Relaxed structures from a DFT study of these cases:
- interstitial B in RuAl (Pm-3m)
- off-center B on Ru's site in RuAl (Pm-3m)
- B on Al's site in RuAl (Pm-3m)
- B on Al's site near Al on Ru's site in RuAl (Pm-3m)

They can include metastable forms and reference structures, such as a clean host or a free molecule. Learned potentials proposed many of the starting structures, and made any amorphous part.

A periodic cell (Al108BRu108), relaxed in r2SCAN:
217
Lattice="8.9509 8.9509 8.9509 -8.9509 8.9509 -8.9509 -8.9509 -8.9509 8.9509" pbc="T T T"
Ru -8.951 5.995 -5.978
Al -4.475 4.476 -4.475
Al -7.456 7.463 -4.48
Al -7.424 10.443 -4.481
Ru -14.907 2.985 -2.984
Ru -2.995 2.985 -2.984
Ru -11.925 5.974 -2.991
Ru -8.951 5.976 -2.993
Ru -5.977 5.974 -2.991
Ru -5.956 8.95 -2.984
Ru -5.956 11.935 -2.984
Al -16.375 1.492 -1.486
Al -1.527 1.492 -1.486
Al -13.391 4.5 -1.516
Al -10.433 4.485 -1.501
Al -7.469 4.485 -1.501
Al -4.51 4.5 -1.516
Al -1.495 4.471 -1.488
Al -1.484 7.449 -1.479
Al -7.467 7.472 -1.502
Al -4.475 7.458 -1.493
Al -4.469 10.443 -1.49
Al -1.485 10.443 -1.481
Al -1.484 13.436 -1.479
Ru 0 0.047 0.047
Ru 0 2.937 0.047
Ru -14.844 3.026 -0.042
Ru -11.909 2.995 -0.011
Ru -8.951 2.987 -0.003
Ru -5.992 2.995 -0.011
Ru -3.058 3.026 -0.042
Ru 0 5.94 0.011
Ru -11.919 5.98 -0.004
Ru -8.951 5.976 -0.003
Ru -5.983 5.98 -0.004
Ru -2.995 5.967 -0.001
Ru -2.983 8.949 0.003
Ru 0 8.947 0.007
Ru -5.968 8.954 -0.002
Ru -5.968 11.932 -0.002
Ru -2.983 11.937 0.003
Ru 0 11.939 0.007
Ru 0 14.946 0.011
Al -16.375 -1.486 1.492
Al -1.527 -1.486 1.492
Al -15.929 1.492 1.492
Al -13.33 1.492 1.492
Al -10.434 1.492 1.492
Al -7.467 1.492 1.492
Al -4.571 1.492 1.492
Al -1.972 1.492 1.492
B 0 1.492 1.492
Al -13.391 4.494 1.492
Al -10.434 4.484 1.492
Al -7.468 4.484 1.492
Al -4.511 4.494 1.492
Al -1.527 4.469 1.492
Al -1.492 7.448 1.492
Al 1.492 7.448 1.492
Al -7.466 7.47 1.492
Al -4.482 7.461 1.492
Al -4.475 10.443 1.492
Al -1.492 10.443 1.492
Al 1.492 10.443 1.492
Al -1.492 13.437 1.492
Al 1.492 13.437 1.492
Ru 0 0.047 2.937
Ru 0 2.937 2.937
Ru -14.907 -2.984 2.985
Ru -2.995 -2.984 2.985
Ru -14.844 -0.042 3.026
Ru -11.909 -0.011 2.995
Ru -8.951 -0.003 2.987
Ru -5.992 -0.011 2.995
Ru -3.058 -0.042 3.026
Ru -14.844 3.026 3.026
Ru -11.909 2.995 2.995
Ru -8.951 2.987 2.987
Ru -5.992 2.995 2.995
Ru -3.058 3.026 3.026
Ru 0 5.94 2.973
Ru -11.919 5.98 2.987
Ru -8.951 5.976 2.987
Ru -5.983 5.98 2.987
Ru -2.995 5.967 2.985
Ru -2.983 8.949 2.981
Ru 0 8.947 2.977
Ru -5.968 8.954 2.986
Ru -5.968 11.932 2.986
Ru -2.983 11.937 2.981
Ru 0 11.939 2.977
Al -4.475 -4.475 4.476
Al -13.391 -1.516 4.5
Al -10.433 -1.501 4.485
Al -7.469 -1.501 4.485
Al -4.51 -1.516 4.5
Al -1.495 -1.488 4.471
Al -13.391 1.492 4.494
Al -10.434 1.492 4.484
Al -7.468 1.492 4.484
Al -4.511 1.492 4.494
Al -1.527 1.492 4.469
Al -13.391 4.5 4.5
Al -10.433 4.485 4.485
Al -7.469 4.485 4.485
Al -4.51 4.5 4.5
Al -1.495 4.471 4.471
Al 1.495 4.471 4.471
Al -1.484 7.449 4.462
Al 1.484 7.449 4.462
Al -7.467 7.472 4.485
Al -4.475 7.458 4.476
Al 4.475 7.458 4.476
Al -4.469 10.443 4.474
Al -1.485 10.443 4.465
Al 1.485 10.443 4.465
Al 4.469 10.443 4.474
Al -1.484 13.436 4.462
Al 1.484 13.436 4.462
Ru 0 0.011 5.94
Ru 0 2.973 5.94
Ru -8.951 -5.978 5.995
Ru -11.925 -2.991 5.974
Ru -8.951 -2.993 5.976
Ru -5.977 -2.991 5.974
Ru -11.919 -0.004 5.98
Ru -8.951 -0.003 5.976
Ru -5.983 -0.004 5.98
Ru -2.995 -0.001 5.967
Ru -11.919 2.987 5.98
Ru -8.951 2.987 5.976
Ru -5.983 2.987 5.98
Ru -2.995 2.985 5.967
Ru -11.925 5.974 5.974
Ru -8.951 5.976 5.976
Ru -5.977 5.974 5.974
Ru -2.974 5.96 5.96
Ru 0 5.958 5.958
Ru 2.974 5.96 5.96
Ru -2.968 8.947 5.954
Ru 0 8.948 5.959
Ru 2.968 8.947 5.954
Ru -5.956 8.95 5.967
Ru 5.956 8.95 5.967
Ru -2.968 11.938 5.954
Ru 0 11.938 5.959
Ru 2.968 11.938 5.954
Al -1.484 -1.479 7.449
Al -1.492 1.492 7.448
Al 1.492 1.492 7.448
Al -1.484 4.462 7.449
Al 1.484 4.462 7.449
Al -4.441 7.435 7.435
Al -1.482 7.449 7.449
Al 1.482 7.449 7.449
Al 4.441 7.435 7.435
Al -4.44 10.443 7.441
Al 4.44 10.443 7.441
Al -7.456 -4.48 7.463
Al -7.467 -1.502 7.472
Al -4.475 -1.493 7.458
Al -7.466 1.492 7.47
Al -4.482 1.492 7.461
Al -7.467 4.485 7.472
Al -4.475 4.476 7.458
Al 4.475 4.476 7.458
Al -7.456 7.463 7.463
Al 7.456 7.463 7.463
Al -1.483 10.443 7.45
Al 1.483 10.443 7.45
Ru -2.983 0.003 8.949
Ru 0 0.007 8.947
Ru -2.983 2.981 8.949
Ru 0 2.977 8.947
Ru -2.968 5.954 8.947
Ru 0 5.959 8.948
Ru 2.968 5.954 8.947
Ru -5.893 8.909 8.909
Ru -2.959 8.94 8.94
Ru 0 8.947 8.947
Ru 2.959 8.94 8.94
Ru 5.893 8.909 8.909
Ru -5.956 -2.984 8.95
Ru -5.968 -0.002 8.954
Ru -5.968 2.986 8.954
Ru -5.956 5.967 8.95
Ru 5.956 5.967 8.95
Al -7.424 -4.481 10.443
Al -4.469 -1.49 10.443
Al -1.485 -1.481 10.443
Al -4.475 1.492 10.443
Al -1.492 1.492 10.443
Al 1.492 1.492 10.443
Al -4.469 4.474 10.443
Al -1.485 4.465 10.443
Al 1.485 4.465 10.443
Al 4.469 4.474 10.443
Al -4.44 7.441 10.443
Al 4.44 7.441 10.443
Al -1.483 7.45 10.443
Al 1.483 7.45 10.443
Ru -5.956 -2.984 11.935
Ru -5.968 -0.002 11.932
Ru -2.983 0.003 11.937
Ru 0 0.007 11.939
Ru -5.968 2.986 11.932
Ru -2.983 2.981 11.937
Ru 0 2.977 11.939
Ru -2.968 5.954 11.938
Ru 0 5.959 11.938
Ru 2.968 5.954 11.938
Al -1.484 -1.479 13.436
Al -1.492 1.492 13.437
Al 1.492 1.492 13.437
Al -1.484 4.462 13.436
Al 1.484 4.462 13.436
Ru 0 0.011 14.946

A periodic cell (Al108BRu107), relaxed in r2SCAN:
216
Lattice="8.9509 8.9509 8.9509 -8.9509 8.9509 -8.9509 -8.9509 -8.9509 8.9509" pbc="T T T"
Ru -5.957 5.966 -5.958
Al -4.475 4.478 -4.472
Al -7.473 7.476 -4.505
Al -7.458 10.437 -4.499
Ru -2.994 2.993 -2.985
Ru -8.951 5.98 -3
Ru -5.977 5.976 -2.993
Ru -2.974 5.958 -2.974
Ru -5.972 8.95 -2.99
Ru -2.974 8.946 -2.974
Ru -5.967 11.933 -2.986
Ru -2.98 11.93 -2.981
Al -1.478 4.446 -1.475
Al -13.408 4.488 -1.498
Al -10.437 4.483 -1.501
Al -7.465 4.483 -1.501
Al -4.494 4.488 -1.498
Al -7.468 7.469 -1.5
Al -4.475 7.457 -1.494
Al -1.482 7.45 -1.482
Al -7.458 10.44 -1.495
Al -4.478 10.439 -1.495
Al -1.486 10.444 -1.485
Ru -14.922 0.011 0.011
Ru -11.934 0.004 0.004
Ru -8.951 0.002 0.002
Ru -5.968 0.004 0.004
Ru -2.979 0.011 0.011
Ru -14.892 2.986 -0.02
Ru -11.922 2.987 -0.007
Ru -8.951 2.988 -0.003
Ru -5.98 2.987 -0.007
Ru -3.009 2.986 -0.02
Ru 0 5.938 0.01
Ru -8.951 5.97 -0.003
Ru -5.977 5.977 -0.005
Ru -2.979 5.961 -0.001
Ru -5.966 8.95 0
Ru -2.985 8.951 -0.001
Ru 0 8.955 0.004
Ru -2.988 11.93 -0.001
Ru 0 11.938 0.003
Ru -2.974 14.921 -0.008
Ru 0 2.721 0.061
B 0 0.728 0.728
Al -13.398 1.507 1.507
Al -10.441 1.492 1.492
Al -7.461 1.492 1.492
Al -4.504 1.507 1.507
Al -13.41 4.484 1.478
Al -10.441 4.477 1.489
Al -7.461 4.477 1.489
Al -4.491 4.484 1.478
Al -1.493 4.452 1.486
Al -7.465 7.466 1.493
Al -4.473 7.455 1.488
Al -1.493 7.456 1.489
Al -7.459 10.441 1.494
Al -4.475 10.443 1.492
Al -1.492 10.445 1.49
Al -1.504 13.425 1.498
Al -16.163 1.616 1.616
Al -1.739 1.616 1.616
Ru 0 0.061 2.721
Ru 0 14.946 2.945
Ru -2.994 -2.985 2.993
Ru -14.892 -0.02 2.986
Ru -11.922 -0.007 2.987
Ru -8.951 -0.003 2.988
Ru -5.98 -0.007 2.987
Ru -3.009 -0.02 2.986
Ru -11.923 2.993 2.993
Ru -8.951 2.987 2.987
Ru -5.979 2.993 2.993
Ru -3.045 3.046 3.046
Ru 0 2.989 2.989
Ru 3.045 3.046 3.046
Ru -8.951 5.965 2.98
Ru -5.971 5.97 2.979
Ru -2.984 5.965 2.982
Ru 0 5.967 2.973
Ru -5.963 8.95 2.979
Ru -2.984 8.951 2.982
Ru 0 8.952 2.982
Ru 2.984 8.951 2.982
Ru -2.987 11.934 2.986
Ru 0 11.934 2.98
Ru 2.987 11.934 2.986
Al -1.478 -1.475 4.446
Al -4.475 -4.472 4.478
Al -13.408 -1.498 4.488
Al -10.437 -1.501 4.483
Al -7.465 -1.501 4.483
Al -4.494 -1.498 4.488
Al -13.41 1.478 4.484
Al -10.441 1.489 4.477
Al -7.461 1.489 4.477
Al -4.491 1.478 4.484
Al -1.493 1.486 4.452
Al -10.436 4.485 4.485
Al -7.466 4.485 4.485
Al -4.503 4.506 4.506
Al -1.475 4.488 4.488
Al 1.475 4.488 4.488
Al 4.503 4.506 4.506
Al -10.449 7.45 4.467
Al -7.453 7.45 4.467
Al -4.475 7.459 4.474
Al -1.49 7.456 4.47
Al 1.49 7.456 4.47
Al 4.475 7.459 4.474
Al -7.447 10.449 4.474
Al -4.478 10.439 4.48
Al -1.49 10.443 4.471
Al 1.49 10.443 4.471
Al 4.478 10.439 4.48
Al -1.481 13.435 4.463
Al 1.481 13.435 4.463
Ru 0 0.01 5.938
Ru -5.957 -5.958 5.966
Ru -8.951 -3 5.98
Ru -5.977 -2.993 5.976
Ru -2.974 -2.974 5.958
Ru -8.951 -0.003 5.97
Ru -5.977 -0.005 5.977
Ru -2.979 -0.001 5.961
Ru -8.951 2.98 5.965
Ru -5.971 2.979 5.97
Ru -2.984 2.982 5.965
Ru 0 2.973 5.967
Ru -8.951 5.985 5.985
Ru -5.967 5.971 5.971
Ru -2.981 5.973 5.973
Ru 0 5.979 5.979
Ru 2.981 5.973 5.973
Ru 5.967 5.971 5.971
Ru -8.951 8.939 5.952
Ru -5.977 8.943 5.97
Ru -2.98 8.949 5.962
Ru 0 8.95 5.963
Ru 2.98 8.949 5.962
Ru -2.976 11.938 5.961
Ru 0 11.936 5.964
Ru 2.976 11.938 5.961
Al -7.42 10.427 7.431
Al -4.465 10.439 7.447
Al 4.465 10.439 7.447
Al 7.42 10.427 7.431
Al -7.473 -4.505 7.476
Al -7.468 -1.5 7.469
Al -4.475 -1.494 7.457
Al -1.482 -1.482 7.45
Al -7.465 1.493 7.466
Al -4.473 1.488 7.455
Al -1.493 1.489 7.456
Al -10.449 4.467 7.45
Al -7.453 4.467 7.45
Al -4.475 4.474 7.459
Al -1.49 4.47 7.456
Al 1.49 4.47 7.456
Al 4.475 4.474 7.459
Al -7.443 7.452 7.452
Al -4.475 7.464 7.464
Al -1.495 7.468 7.468
Al 1.495 7.468 7.468
Al 4.475 7.464 7.464
Al 7.443 7.452 7.452
Al -1.491 10.439 7.458
Al 1.491 10.439 7.458
Ru -5.972 -2.99 8.95
Ru -2.974 -2.974 8.946
Ru -5.966 0 8.95
Ru -8.951 5.952 8.939
Ru -5.977 5.97 8.943
Ru -2.98 5.962 8.949
Ru 0 5.963 8.95
Ru 2.98 5.962 8.949
Ru -2.985 -0.001 8.951
Ru 0 0.004 8.955
Ru -5.963 2.979 8.95
Ru -2.984 2.982 8.951
Ru 0 2.982 8.952
Ru 2.984 2.982 8.951
Al -7.458 -4.499 10.437
Al -7.458 -1.495 10.44
Al -4.478 -1.495 10.439
Al -1.486 -1.485 10.444
Al -7.459 1.494 10.441
Al -4.475 1.492 10.443
Al -1.492 1.49 10.445
Al -7.447 4.474 10.449
Al -4.478 4.48 10.439
Al -1.49 4.471 10.443
Al 1.49 4.471 10.443
Al 4.478 4.48 10.439
Al -7.42 7.431 10.427
Al -4.465 7.447 10.439
Al 4.465 7.447 10.439
Al 7.42 7.431 10.427
Al -1.491 7.458 10.439
Al 1.491 7.458 10.439
Ru -5.967 -2.986 11.933
Ru -2.98 -2.981 11.93
Ru -2.988 -0.001 11.93
Ru 0 0.003 11.938
Ru -2.987 2.986 11.934
Ru 0 2.98 11.934
Ru 2.987 2.986 11.934
Ru -2.976 5.961 11.938
Ru 0 5.964 11.936
Ru 2.976 5.961 11.938
Al -1.504 1.498 13.425
Al -1.481 4.463 13.435
Al 1.481 4.463 13.435
Ru -2.974 -0.008 14.921
Ru 0 2.945 14.946

A periodic cell (Al107BRu108), relaxed in r2SCAN:
216
Lattice="8.9509 8.9509 8.9509 -8.9509 8.9509 -8.9509 -8.9509 -8.9509 8.9509" pbc="T T T"
Ru -6.058 9.041 -6.058
Ru -8.957 5.975 -5.961
Ru -5.961 5.975 -5.961
Al -10.446 4.473 -4.472
Al -7.459 4.478 -4.476
Al -4.472 4.473 -4.472
Al -7.459 7.475 -4.492
Al -4.495 7.479 -4.495
Al -4.492 10.443 -4.492
Ru -11.941 2.983 -2.977
Ru -8.95 2.983 -2.984
Ru -5.968 2.983 -2.984
Ru -2.977 2.983 -2.977
Ru -8.951 5.974 -2.99
Ru -5.967 5.974 -2.99
Ru -2.984 5.967 -2.984
Ru -5.961 8.945 -2.992
Ru -2.99 8.951 -2.99
Ru -2.99 11.934 -2.99
Al -13.443 1.492 -1.476
Al -10.445 1.492 -1.491
Al -7.459 1.492 -1.488
Al -4.473 1.492 -1.491
Al -1.476 1.492 -1.476
Al -10.44 4.479 -1.495
Al -7.459 4.477 -1.493
Al -4.478 4.479 -1.495
Al -1.472 4.456 -1.472
Al -7.459 7.46 -1.494
Al -4.472 7.456 -1.489
Al -1.495 7.462 -1.495
Al -4.476 10.443 -1.494
Al -1.493 10.443 -1.493
Al -1.495 13.424 -1.495
Ru -8.954 0 0
Ru -5.964 0 0
Ru -11.943 2.989 -0.006
Ru -8.954 2.984 0
Ru -5.964 2.984 0
Ru -2.976 2.989 -0.006
Ru -8.95 5.967 0.001
Ru -5.968 5.967 0.001
Ru -2.977 5.961 0
Ru -0.006 5.959 -0.006
Ru 0 8.948 0
Ru -5.967 8.95 -0.003
Ru -2.984 8.952 0.001
Ru -2.984 11.934 0.001
Ru 0 11.938 0
Ru -0.006 14.926 -0.006
Ru -15.009 0.09 0.09
Ru 0.09 0.09 0.09
Ru 0.09 2.893 0.09
Al -13.443 -1.476 1.492
Al -10.445 -1.491 1.492
Al -7.459 -1.488 1.492
Al -4.473 -1.491 1.492
Al -1.476 -1.476 1.492
Al -13.348 1.492 1.492
Al -10.446 1.492 1.492
Al -7.459 1.492 1.492
Al -4.472 1.492 1.492
Al -1.571 1.492 1.492
B 1.492 1.492 1.492
Al -10.445 4.475 1.492
Al -7.459 4.472 1.492
Al -4.473 4.475 1.492
Al -1.476 4.459 1.492
Al 1.492 4.554 1.492
Al -7.459 7.463 1.492
Al -4.474 7.457 1.492
Al -1.491 7.457 1.492
Al 1.492 7.456 1.492
Al -4.479 10.443 1.492
Al -1.488 10.443 1.492
Al 1.492 10.443 1.492
Al -1.491 13.429 1.492
Al 1.492 13.43 1.492
Al 1.492 16.331 1.492
Ru 0.09 0.09 2.893
Ru 0.09 2.893 2.893
Ru 2.893 2.893 2.893
Ru -11.941 -2.977 2.983
Ru -8.95 -2.984 2.983
Ru -5.968 -2.984 2.983
Ru -2.977 -2.977 2.983
Ru -11.943 -0.006 2.989
Ru -8.954 0 2.984
Ru -5.964 0 2.984
Ru -2.976 -0.006 2.989
Ru -11.943 2.989 2.989
Ru -8.954 2.984 2.984
Ru -5.964 2.984 2.984
Ru -2.976 2.989 2.989
Ru -8.95 5.967 2.983
Ru -5.968 5.967 2.983
Ru -2.977 5.961 2.983
Ru -0.006 5.959 2.989
Ru 2.989 5.959 2.989
Ru 0 8.948 2.984
Ru 2.984 8.948 2.984
Ru -5.967 8.95 2.987
Ru -2.984 8.952 2.983
Ru -2.984 11.934 2.983
Ru 0 11.938 2.984
Ru 2.984 11.938 2.984
Al -10.446 -4.472 4.473
Al -7.459 -4.476 4.478
Al -4.472 -4.472 4.473
Al -10.44 -1.495 4.479
Al -7.459 -1.493 4.477
Al -4.478 -1.495 4.479
Al -1.472 -1.472 4.456
Al -10.445 1.492 4.475
Al -7.459 1.492 4.472
Al -4.473 1.492 4.475
Al -1.476 1.492 4.459
Al -10.44 4.479 4.479
Al -7.459 4.477 4.477
Al -4.478 4.479 4.479
Al -1.472 4.456 4.456
Al 1.492 4.459 4.459
Al 4.456 4.456 4.456
Al -7.459 7.46 4.478
Al -4.472 7.456 4.473
Al -1.495 7.462 4.479
Al 1.492 7.457 4.475
Al 4.479 7.462 4.479
Al -4.476 10.443 4.478
Al -1.493 10.443 4.477
Al 1.492 10.443 4.472
Al 4.477 10.443 4.477
Al 1.492 1.492 4.554
Ru -8.957 -5.961 5.975
Ru -5.961 -5.961 5.975
Ru -8.951 -2.99 5.974
Ru -5.967 -2.99 5.974
Ru -2.984 -2.984 5.967
Ru -8.95 0.001 5.967
Ru -5.968 0.001 5.967
Ru -2.977 0 5.961
Ru -0.006 -0.006 5.959
Ru -8.95 2.983 5.967
Ru -5.968 2.983 5.967
Ru -2.977 2.983 5.961
Ru -0.006 2.989 5.959
Ru 2.989 2.989 5.959
Ru -8.951 5.974 5.974
Ru -5.967 5.974 5.974
Ru -2.984 5.967 5.967
Ru 0 5.961 5.961
Ru 2.983 5.961 5.961
Ru 5.967 5.967 5.967
Ru -5.961 8.945 5.975
Ru -2.99 8.951 5.974
Ru 0.001 8.952 5.967
Ru 2.983 8.952 5.967
Ru 5.974 8.951 5.974
Al -7.459 -4.492 7.475
Al -4.495 -4.495 7.479
Al -7.459 -1.494 7.46
Al -4.472 -1.489 7.456
Al -1.495 -1.495 7.462
Al -7.459 1.492 7.463
Al -4.474 1.492 7.457
Al -1.491 1.492 7.457
Al 1.492 1.492 7.456
Al -7.459 4.478 7.46
Al -4.472 4.473 7.456
Al -1.495 4.479 7.462
Al 1.492 4.475 7.457
Al 4.479 4.479 7.462
Al -7.459 7.475 7.475
Al -4.495 7.479 7.479
Al -1.489 7.456 7.456
Al 1.492 7.457 7.457
Al 4.473 7.456 7.456
Al 7.479 7.479 7.479
Ru -5.961 -2.992 8.945
Ru 0 0 8.948
Ru 0 2.984 8.948
Ru 2.984 2.984 8.948
Ru -5.961 5.975 8.945
Ru -2.992 8.945 8.945
Ru 5.975 8.945 8.945
Ru -6.058 -6.058 9.041
Ru -2.99 -2.99 8.951
Ru -5.967 -0.003 8.95
Ru -2.984 0.001 8.952
Ru -5.967 2.987 8.95
Ru -2.984 2.983 8.952
Ru -2.99 5.974 8.951
Ru 0.001 5.967 8.952
Ru 2.983 5.967 8.952
Ru 5.974 5.974 8.951
Al -4.492 -4.492 10.443
Al -4.476 -1.494 10.443
Al -1.493 -1.493 10.443
Al -4.479 1.492 10.443
Al -1.488 1.492 10.443
Al 1.492 1.492 10.443
Al -4.476 4.478 10.443
Al -1.493 4.477 10.443
Al 1.492 4.472 10.443
Al 4.477 4.477 10.443
Ru -2.99 -2.99 11.934
Ru -2.984 0.001 11.934
Ru 0 0 11.938
Ru -2.984 2.983 11.934
Ru 0 2.984 11.938
Ru 2.984 2.984 11.938
Al -1.495 -1.495 13.424
Al -1.491 1.492 13.429
Al 1.492 1.492 13.43
Ru -0.006 -0.006 14.926
Al 1.492 1.492 16.331

A periodic cell (Al108BRu107), relaxed in r2SCAN:
216
Lattice="8.9509 8.9509 8.9509 -8.9509 8.9509 -8.9509 -8.9509 -8.9509 8.9509" pbc="T T T"
Al -7.393 7.393 -7.32
Al -10.442 4.466 -4.468
Al -7.463 4.471 -4.472
Al -7.462 7.462 -4.48
Al -4.471 7.463 -4.472
Al -4.466 10.442 -4.468
Ru -8.951 2.98 -2.981
Ru -5.969 2.981 -2.982
Ru -8.952 5.967 -2.984
Ru -5.968 5.968 -2.987
Ru -2.981 5.969 -2.982
Ru -5.967 8.952 -2.984
Ru -2.98 8.951 -2.981
Al -4.467 1.489 -1.488
Al -10.446 4.472 -1.492
Al -7.459 4.478 -1.494
Al -4.478 4.478 -1.491
Al -1.489 4.467 -1.488
Al -10.437 7.461 -1.492
Al -7.461 7.461 -1.492
Al -4.478 7.459 -1.494
Al -7.461 10.437 -1.492
Al -4.472 10.446 -1.492
Ru -11.949 0.001 0.001
Ru -8.955 -0.001 -0.001
Ru -5.963 -0.001 -0.001
Ru -2.906 0.005 0.005
Ru -0.005 2.906 0.005
Ru -14.912 2.983 0.004
Ru -11.942 2.972 -0.001
Ru -8.951 2.986 -0.001
Ru -5.97 2.983 -0.001
Ru -2.986 2.986 -0.001
Ru -8.951 5.963 0.002
Ru -5.969 5.969 0.001
Ru -2.983 5.97 -0.001
Ru 0.001 5.963 -0.001
Ru -5.963 8.951 0.002
Ru -2.986 8.951 -0.001
Ru 0.001 8.955 -0.001
Ru -2.972 11.942 -0.001
Ru -0.001 11.949 0.001
Ru -2.983 14.912 0.004
Al -4.467 -1.488 1.489
Al -16.341 1.55 1.55
Al -13.461 1.463 1.463
Al -10.443 1.49 1.49
Al -7.459 1.488 1.488
Al -4.471 1.489 1.489
Al -1.55 1.55 1.55
Al -10.446 4.472 1.491
Al -7.459 4.477 1.495
Al -4.478 4.478 1.487
Al -1.489 4.471 1.489
Al 1.488 4.467 1.489
Al -10.437 7.461 1.495
Al -7.46 7.46 1.496
Al -4.477 7.459 1.495
Al -1.488 7.459 1.488
Al -7.461 10.437 1.495
Al -4.472 10.446 1.491
Al -1.49 10.443 1.49
Al -1.463 13.461 1.463
Al -1.55 16.341 1.55
Ru -0.005 0.005 2.906
Ru -8.951 -2.981 2.98
Ru -5.969 -2.982 2.981
Ru -14.912 0.004 2.983
Ru -11.942 -0.001 2.972
Ru -8.951 -0.001 2.986
Ru -5.97 -0.001 2.983
Ru -2.986 -0.001 2.986
Ru -14.895 2.998 2.998
Ru -11.936 2.978 2.978
Ru -8.951 2.983 2.983
Ru -5.97 2.984 2.984
Ru -3.003 3.003 3.003
Ru 0.001 2.986 2.986
Ru -11.923 5.972 2.991
Ru -8.954 5.967 2.991
Ru -5.964 5.964 2.992
Ru -2.984 5.97 2.984
Ru 0.001 5.97 2.983
Ru 2.982 5.969 2.981
Ru -5.967 8.954 2.991
Ru -2.983 8.951 2.983
Ru 0.001 8.951 2.986
Ru 2.981 8.951 2.98
Ru -5.972 11.923 2.991
Ru -2.978 11.936 2.978
Ru 0.001 11.942 2.972
Ru -2.998 14.895 2.998
Ru -0.004 14.912 2.983
Al -7.461 7.461 4.441
Al -10.442 -4.468 4.466
Al -7.463 -4.472 4.471
Al -10.446 -1.492 4.472
Al -7.459 -1.494 4.478
Al -4.478 -1.491 4.478
Al -1.489 -1.488 4.467
Al -10.446 1.491 4.472
Al -7.459 1.495 4.477
Al -4.478 1.487 4.478
Al -1.489 1.489 4.471
Al 1.488 1.489 4.467
Al -13.428 4.471 4.471
Al -10.42 4.483 4.483
Al -7.464 4.481 4.481
Al -4.479 4.479 4.479
Al -1.487 4.478 4.478
Al 1.491 4.478 4.478
Al -10.415 7.465 4.51
Al -4.481 7.464 4.481
Al -1.495 7.459 4.477
Al 1.494 7.459 4.478
Al 4.472 7.463 4.471
Al -7.465 10.415 4.51
Al -4.483 10.42 4.483
Al -1.491 10.446 4.472
Al 1.492 10.446 4.472
Al 4.468 10.442 4.466
Al -4.471 13.428 4.471
Ru -11.947 5.938 5.938
Ru -5.938 11.947 5.938
Ru -8.952 -2.984 5.967
Ru -5.968 -2.987 5.968
Ru -2.981 -2.982 5.969
Ru -8.951 0.002 5.963
Ru -5.969 0.001 5.969
Ru -2.983 -0.001 5.97
Ru 0.001 -0.001 5.963
Ru -11.923 2.991 5.972
Ru -8.954 2.991 5.967
Ru -5.964 2.992 5.964
Ru -2.984 2.984 5.97
Ru 0.001 2.983 5.97
Ru 2.982 2.981 5.969
Ru -8.869 6.029 6.029
Ru -5.997 5.997 5.997
Ru -2.992 5.964 5.964
Ru -0.001 5.969 5.969
Ru 2.987 5.968 5.968
Ru -6.029 8.869 6.029
Ru -2.991 8.954 5.967
Ru -0.002 8.951 5.963
Ru 2.984 8.952 5.967
Ru -2.991 11.923 5.972
Ru -8.858 8.858 6.2
B -7.249 7.249 7.249
Al -7.393 -7.32 7.393
Al 7.32 7.393 7.393
Al -7.462 -4.48 7.462
Al -4.471 -4.472 7.463
Al -10.437 -1.492 7.461
Al -7.461 -1.492 7.461
Al -4.478 -1.494 7.459
Al -10.437 1.495 7.461
Al -7.46 1.496 7.46
Al -4.477 1.495 7.459
Al -1.488 1.488 7.459
Al -7.461 4.441 7.461
Al -10.415 4.51 7.465
Al -4.481 4.481 7.464
Al -1.495 4.477 7.459
Al 1.494 4.478 7.459
Al 4.472 4.471 7.463
Al -4.441 7.461 7.461
Al -1.496 7.46 7.46
Al 1.492 7.461 7.461
Al 4.48 7.462 7.462
Al -4.51 10.415 7.465
Al -1.495 10.437 7.461
Al 1.492 10.437 7.461
Ru -6.029 6.029 8.869
Ru -8.858 6.2 8.858
Al -8.877 8.877 8.877
Ru -6.2 8.858 8.858
Ru -5.967 -2.984 8.952
Ru -2.98 -2.981 8.951
Ru -5.963 0.002 8.951
Ru -2.986 -0.001 8.951
Ru 0.001 -0.001 8.955
Ru -5.967 2.991 8.954
Ru -2.983 2.983 8.951
Ru 0.001 2.986 8.951
Ru 2.981 2.98 8.951
Ru -2.991 5.967 8.954
Ru -0.002 5.963 8.951
Ru 2.984 5.967 8.952
Al -4.466 -4.468 10.442
Al -7.461 -1.492 10.437
Al -4.472 -1.492 10.446
Al -7.461 1.495 10.437
Al -4.472 1.491 10.446
Al -1.49 1.49 10.443
Al -7.465 4.51 10.415
Al -4.483 4.483 10.42
Al -1.491 4.472 10.446
Al 1.492 4.472 10.446
Al 4.468 4.466 10.442
Al -4.51 7.465 10.415
Al -1.495 7.461 10.437
Al 1.492 7.461 10.437
Ru -2.972 -0.001 11.942
Ru -0.001 0.001 11.949
Ru -5.972 2.991 11.923
Ru -2.978 2.978 11.936
Ru 0.001 2.972 11.942
Ru -5.938 5.938 11.947
Ru -2.991 5.972 11.923
Al -4.471 4.471 13.428
Al -1.463 1.463 13.461
Ru -2.983 0.004 14.912
Ru -2.998 2.998 14.895
Ru -0.004 2.983 14.912
Al -1.55 1.55 16.341
